DFT results

With DFT (r2SCAN), we obtain for PrCdGa (space group P-62m) an elastic stiffness C11 of 114 GPa, an elastic stiffness C12 of 37.6 GPa, an elastic stiffness C13 of 45.8 GPa, an elastic stiffness C33 of 113 GPa and an elastic stiffness C44 of 56.2 GPa. Calculations on TiTaSbO6 (space group P-1) with DFT (r2SCAN) yield an electron effective mass of 4.30 m_e.